Calculated properties

Formula	Symmetry	Case	Method	Remark	Result
reaction CoCl* + H* → Co* + HCl* on Co(0001)	-	-	harmonic transition-state theory on optB88-vdW//rev-vdW-DF2	the same calculation in rev-vdW-DF2 missed its lab check on barriers; probably too high; no saddle, and the path may rise further	log10 of the forward rate constant in s⁻¹ (200 °C, per site at unit coverages) -5.3; log10 of the forward rate constant in s⁻¹ (300 °C, per site at unit coverages) -1.7; log10 of the forward rate constant in s⁻¹ (400 °C, per site at unit coverages) 0.8; log10 of the backward rate constant in s⁻¹ (300 °C, per site at unit coverages) 11.6
interstitial H near the interface of Si3N4 on Si(111)	-	3.3 Å into the amorphous Si3N4 from interface 1, bonded to 1 N at charge +1, bonded to 1 Si at charge -1	HSE06 hybrid DFT	one site in one model	net spin moment (charge state +1) 0.00 μB; length of the H atom's shortest bond, to N (charge state +1) 1.028 Å; intrinsic atomic orbital (IAO) charge of the H atom (charge state +1) 0.32 e
amorphous WO3 with 4.1 OH per nm² (a model of tungsten's native oxide)	-	reaction O-H* + Ru(EtCp)2 → O-Ru(EtCp)* + EtCpH (Ru(EtCp)2 = bis(ethylcyclopentadienyl)ruthenium) at a full inhibitor layer of butylphosphonic acid (bound by BuPO3H2 + OH* → PC4H10O3* + H2O; 1.4 per nm²), less one molecule per cell,, 1.46 nm² cell, gas at 10 Pa	transition-state theory on optB88-vdW//r2SCAN+rVV10	not checked against measurements; one patch of a glass that a learned potential made; the separated products may be too high; with estimated vibrations	Arrhenius activation energy of desorption of the gaseous product (250 °C) 0.91 eV; log10 of the rate constant of desorption of the gaseous product in s⁻¹ (250 °C) 10.8
IrAl	Pm-3m, no. 221	unsupported 0.64-nm-thick nanosheet with (110) faces, made, 3-atomic-layer slab, ordered F adsorption on the top side at a coverage of 7.9 × 10¹⁴ atoms/cm²	PBEsol + non-self-consistent spin-orbit coupling on rescaled r2SCAN geometries	-	density of states at the Fermi level (per atom of the conductor) 0.475 states/(eV atom)
gas-phase reaction Hf(OMe)4(PMe3) → Hf(OMe)4 + PMe3	-	-	a collision-limit estimate on ωB97M(2)//PBE0-D3(BJ)	not checked against measurements	log10 of an upper bound on the high-pressure rate constant in s⁻¹ (200 °C) 11.9; log10 of an upper bound on the high-pressure rate constant in s⁻¹ (300 °C) 12.9
near-interface interstitial H atom in the Al2O3-on-GaN(0001) stack	-	a-Al2O3 on Ga-face GaN(0001), interface 1, 3.7 Å into the a-Al2O3, 1 O neighbours for q = +1, 2 Al for q = -1	TASK	one site in one model; a metastable level in HSE06; the same calculation in HSE06 missed its lab check	transition level above valence band of GaN (0/-1) 0.29 eV
amorphous SiO2 with 4.1 OH/nm²	-	reaction O-H* + Ru(acac)3 → O-Ru(acac)2* + Hacac (Ru(acac)3 = tris(acetylacetonato)ruthenium) at a full inhibitor layer of (dimethylamino)trimethylsilane (bound by SiMe3(NMe2) + H* → SiC3H9* + C2H7N; 2.8 per nm²), less one molecule per cell,, in-plane cell area 1.45 nm²	r2SCAN+rVV10	not checked against measurements; one patch of a glass that a learned potential made; the slab has a lower form	reaction energy (from the separated reactants to the adsorbed products) 0.05 eV; reaction energy (from the separated reactants to the separated products) 0.48 eV
GaN	-	nearest-neighbor N_i–N_i pair, most stable configuration of each charge state	HSE06 hybrid DFT	not checked against measurements	relaxation volume (charge +2, Fermi level at the valence band top) 21.0 Å³; relaxation volume (charge +2, Fermi level at the conduction band bottom) 33.2 Å³; slope of the formation energy with tensile biaxial strain in the (001) plane (charge +2, Fermi level at the valence band top) -623 meV/%; slope of the formation energy with tensile strain under uniaxial stress along [100] (charge +2, Fermi level at the valence band top, minimum over orientations) -278 meV/%; slope of the formation energy with tensile strain under uniaxial stress along [100] (charge +2, Fermi level at the valence band top, maximum over orientations) -79 meV/%
oxygen interstitial (O_i) in low-density amorphous InGaZnO4, density 5.24 g/cc	-	peroxide site, bond lengths at q = 0: O–In 2.14 and 2.15 Å on one end, O–Zn 2.04 Å and O–In 2.28 Å on the other	HSE06 hybrid DFT	a learned potential made the glass; not checked against measurements, and a related check on crystals missed; the RPA puts such levels lower in energy; one site in one model; includes a lasting rearrangement of the glass	transition level below conduction band (0/-2) 1.19 eV
beta-Si3N4	-	Os_Si center, net spin moment: 1 μB for charge -1, 0 μB for charge -2, metastable defect configuration for charge -1	DD-r2SCAN	one charge is never the lowest (negative U); the spin is unsure; such values missed their lab check	vertical emission energy if radiative (electron capture at charge -1) 3.58 eV; vertical photoionization energy (electron release from charge -2) 5.24 eV; vertical emission energy if radiative (hole capture at charge -2) 1.71 eV; vertical photoionization energy (hole release from charge -1) 3.38 eV
gaseous WCl2Br2	-	name: dibromodichlorotungsten	B2GP-PLYP-D3(BJ)//ωB97X-D3(BJ)	not checked against measurements	vertical ionization energy 7.92 eV; adiabatic ionization energy 7.77 eV; vertical electron affinity 1.56 eV; adiabatic electron affinity 2.14 eV; anion vertical detachment energy 2.70 eV
amorphous multicomponent oxide with In, Ga and Zn cations in a mole ratio of 1:4:1	-	Ga atom (neighbours O at 1.80, 1.81, 1.86 and 1.93 Å; nearest metal Ga at 2.98 Å), quenched sample no. 2, free of defects	LAK ΔSCF on r2SCAN geometries	not checked against measurements; a learned potential made the glass	core-level Ga 2p binding-energy shift (relative to its element's mean in the defect-free film) 0.01 eV
W at the [1-100](11-21) STGB in hcp Ru (tilt axis [1-100], boundary plane (11-21))	-	substituted for the most compressed Ru atom, one solute atom per 0.84 nm² of grain boundary	r2SCAN meta-GGA	this method missed its lab check	segregation energy from a substitutional site in bulk Ru (negative if bound) -0.05 eV
pair of neutral C and Cu atoms in vacuum	-	b = 0 trajectory on the lowest electronic state found, as a function of relative translational energy	scalar-relativistic MP2	not checked against measurements	distance of closest approach (at 1 eV) 1.326 Å; distance of closest approach (at 3 eV) 1.254 Å; distance of closest approach (at 10 eV) 1.111 Å; distance of closest approach (at 30 eV) 0.924 Å; distance of closest approach (at 100 eV) 0.704 Å; distance of closest approach (at 300 eV) 0.529 Å
Be and Hf co-doped wurtzite GaN (25% and 25% of cation sites, respectively)	-	fully relaxed, single Ga24Be12Hf12N48 SQS	r2SCAN+rVV10	not checked against measurements	static permittivity perpendicular to c (at fixed strain) 11.91; static permittivity along c (at fixed strain) 18.32
the reaction SiOH* → OH* + Si* on Si-terminated tetragonal MoSi2(112)	-	-	r2SCAN+rVV10//rev-vdW-DF2	the same calculation in rev-vdW-DF2 missed its lab check; the surface itself rearranges	activation barrier from the adsorbed reactant 0.81 eV
the gas-phase dissociation Fe(CO)2(NO)2⁺ → Fe(CO)2(NO)⁺ + NO	-	-	ωB97M-V//ωB97X-D3(BJ)	not checked against measurements; spin-contaminated	dissociation energy at 0 K 1.07 eV
otherwise H-terminated Si(110)	-	reaction SiH2Br2(g) → SiH2Br* + Br* (dissociative adsorption) at two bonded surface atoms (bare Si and bare Si), A_cell = 1.25 nm²	r2SCAN+rVV10	-	change in the cell's outward dipole (at the transition state, from the surface before the step) 0.04 e Å; Hirshfeld charge of the reacting Br atom (at the transition state) 0.10 e; change in the cell's outward dipole (with the products adsorbed, from the surface before the step) -0.17 e Å
dissociation step *MoO2(CH3)Br → *MoO2Br + *CH3 on the (110) facet of Mo	-	-	rev-vdW-DF2	this method puts whole depositions too far uphill	reaction energy (each species adsorbed separately) -0.28 eV
Rh(acac)(CO)2* dissociation on Rh(111) (forming Rh(CO)2* + acac*)	-	acac: acetylacetonate	rev-vdW-DF2	the barrier may be too low, as DFT didn't follow the whole path; DFT didn't follow the whole path	Rh-O distance in the transition state (breaking bond) 2.63 Å; magnitude of the transition state's imaginary frequency (rigid slab) 121 cm-1; net Bader charge on the adsorbate in the transition state -0.81 e; zero-point correction to the forward barrier -0.05 eV
unmodified α-Al2O3(0001) surface	-	reaction Al(acac)3* + 3 H* (on O) → Al vacancy holding 3 H + Al(acac)3(g) at a top Al atom (originally bonded to 3 O), 1.37 nm² slab cell	RPBE//r2SCAN+rVV10	not checked against measurements; a state may be metastable; crowded by its periodic images	desorption energy of the etch product 0.74 eV
chlorine substituting for oxygen in amorphous indium gallium oxide with In:Ga = 1:1	-	O site with Ga–O = 1.83 Å and In–O = 2.09, 2.10 Å before defect formation, E_F = E_CBM, chemical potentials from ½Cl2 and ½O2	r2SCAN meta-GGA	a learned potential made the glass; not checked against measurements; one site in one model; the ion has left its site, so it's more like an interstitial near a neutral vacancy	formation energy (charge -1) 3.06 eV
Ni-terminated δ-Ni2Si(100) with Hf substituted for one first-layer Ni atom	-	axis convention b < a < c	rev-vdW-DF2	-	height of Hf above the clean surface's top atoms 0.40 Å; displacement of Hf from the lattice site 0.42 Å; distance from Hf to the nearest Si 2.60 Å; distance from Hf to the nearest Ni 2.63 Å; Bader charge of Hf 1.25 e; largest displacement of a host atom 0.35 Å
Si(001)-(2×1):H with one Ga atom immediately below the reaction site, which is itself not part of the H coverage	-	reaction Si2H6(g) → SiH3* + SiH3* (dissociative adsorption) at the two atoms of one dimer (bare Si and bare Si), in-plane supercell area 2.36 nm²	r2SCAN+rVV10	not checked against measurements	adsorption energy before reaction (negative if bound) -0.46 eV; reaction energy (from the separated reactants to the product) -1.93 eV
In-on-Al substitutional defect near the amorphous Al2O3/amorphous InGaZn4O7 heterointerface	-	0.9 Å from interface 1 in a-Al2O3, coordinated by 4 O	HSE06 hybrid DFT	one site in one model; shallow levels aren't counted	stable charge with the Fermi level at the VBM of amorphous InGaZn4O7 1 e; stable charge with the Fermi level at the CBM of amorphous InGaZn4O7 0.00 e
amorphous multicomponent oxide with In, Ga and Zn cations in a mole ratio of 1:3:6	-	Zn atom (bonded to 4 O; 3.86 Å from the defect) at an O vacancy holding two H (charge 0; as two H on metals; the missing O was bonded to 1 Ga and 3 Zn; nearest metals Zn at 2.0 Å, Zn at 2.1 Å, Ga at 2.6 Å, Zn at 2.8 Å and Zn at 3.3 Å)	LAK on r2SCAN geometries	such values missed their lab check; a learned potential made the glass; the sign means little, as η is near 1	quadrupole coupling C_Q of ⁶⁷Zn -28.8 MHz
SiO2 on (001) silicon	-	O atom (bonded to 2 Si at 1.58 to 1.81 Å with an angle of 139°; 0.0 Å from the defect's centre; 4.0 Å into the amorphous SiO2 from the interface) at an O dangling bond (backed by one Si) (charge -1; 4.0 Å into the amorphous SiO2 from the interface) in a stack	HSE06 hybrid DFT	one small model of the interface	intrinsic-atomic-orbital (IAO) charge of O (ground state) -0.94 e
the gas-phase dissociation SnCl2Br⁺ → SnCl2 + Br⁺	-	-	ωB97M-V//ωB97X-D3(BJ)	not checked against measurements	dissociation energy at 0 K 4.45 eV
gas-phase reaction [Mo(OiPr)4]2 → 2 Mo(OiPr)4	-	-	a collision-limit estimate on ωB97M(2)//PBE0-D3(BJ)	not checked against measurements; a ground state's spin is unsure	log10 of an upper bound on the high-pressure rate constant in s⁻¹ (200 °C) 0.7; log10 of an upper bound on the high-pressure rate constant in s⁻¹ (300 °C) 4.5; log10 of an upper bound on the high-pressure rate constant in s⁻¹ (400 °C) 7.1
amorphous multicomponent oxide with In, Ga and Zn cations in a mole ratio of 5:1:3	-	In atom (bonded to 6 O; 3.17 Å from the defect) at an O vacancy holding two H (charge 0; as two H on metals; the missing O was bonded to 2 In and 1 Zn; nearest metals In at 2.1 Å, In at 2.1 Å, Zn at 2.2 Å, In at 3.2 Å and Zn at 3.2 Å)	r2SCAN meta-GGA	such values missed their lab check, which had only other elements; a learned potential made the glass	quadrupole coupling C_Q of ¹¹⁵In 78 MHz; field-gradient asymmetry η 0.72
Ta-site Mg in amorphous Ta2N	-	average over sites	RPBE on r2SCAN geometries	not checked against measurements; a learned potential made the glass; only 2 sites gave a value; sites were chosen for an easy hop of the host's atom	barrier to hop into a neighbouring Ta vacancy 0.36 eV; activation energy of the vacancy hop relative to Ta's own (barrier difference less binding) -0.63 eV
La2O3 (0001) facet (hexagonal phase, hydroxylated with OH, rearranged) with F in place of OH at an areal density of 7.5 nm⁻²	-	reaction OH(surface) + HF(g) → F(surface) + H2O(g), 1.20 nm² slab cell	HSE06//r2SCAN+rVV10	not checked against measurements	mean reaction energy (from zero up to this coverage) -0.84 eV; mean reaction energy (from 5.0 per nm² up to this coverage) -0.76 eV